Simulation summary

| Compound | Case | Functional | Remark | Core-level Ru 3d5/2 binding-energy shift (relative to the substrate's own line) [eV] |
|---|---|---|---|---|
| clean RuAl(110) | surface Ru atom (bonded to H, 6 Al and 4 Ru; level with the adsorbate-free surface's top heavy atom; one of 2 alike) beside reacted H2S (split into S (on Al and Ru) and 2 × H (on Ru)), 1.00 nm⁻² coverage | RPBE ΔSCF on r2SCAN+rVV10 geometries | its lab check passed, but had no case like this; other products may be lower | -0.03 |